Ag at the Σ9 symmetric tilt GB in fcc Rh with boundary plane (114) and tilt axis [1-10], substituting for Rh, 0.82 solute atoms per nm² by r²SCAN + Landauer transport (remark: this method missed its lab check on pure metals' clean boundaries; may not be converged) -> specific resistance added to the clean boundary's 0.041 fΩ m², specific resistance 0.451 fΩ m², mean electron reflection probability 51.7 %, Landauer conductance per area 1.147 ×10¹⁵ S/m²
bare Ge(001)-2×1 surface, reaction GeH3SiH3(g) → GeH2SiH3* + H* (dissociative adsorption) at the two atoms of one dimer (bare Ge and bare Ge), 2.56 nm² cell by rev-vdW-DF2//r²SCAN+rVV10 (remark: not checked against measurements) -> adsorption energy before reaction (negative if bound) -0.51 eV, reaction energy (from the separated reactants to the product) -1.55 eV
Pt2Al3 in P-3m1, no. 164, free-standing [2-1-10] NW (diameter 0.98 nm), 20 atoms per repeat, as Al12Pt8, 300 K, current along the wire by PBEsol on rescaled r²SCAN geometries (remark: not checked against measurements; partly reconstructed from the ideal cut) -> ballistic conductance 8.07 G₀, ballistic conductance per cross-sectional area 0.828 ×10¹⁵ S/m², ratio to the bulk's ballistic conductance per area 1.71, ratio to the bulk's conductivity (at the same constant relaxation time) 1.06
inward Cl diffusion at Ti(0001), 1.9 Cl atoms/nm², from its most stable site on the surface to that up to 2.15 Å deep by BEEF-vdW on rescaled rev-vdW-DF2 geometries (remark: not checked against measurements; magnetic, but relaxed without spin) -> overall barrier (without zero-point energy) 3.48 eV